Computed values

| compound | symmetry | method | remark | calculated smallest direct gap [eV] | experiment |
|---|---|---|---|---|---|
| SrCa5P3At3 | Cm | DD-r2SCANH | - | 3.270 | - |
| Sn4C3Ge | No. 121 | SCAN0 | - | 0.762 | - |
| BaGeP2S8 | No. 12 | HISS+SOC | doubtful | 0.934 | - |
| cubic AlSb | - | rSCAN | - | 1.966 | smallest direct gap = 2.2 eV (zincblende, 300 K) |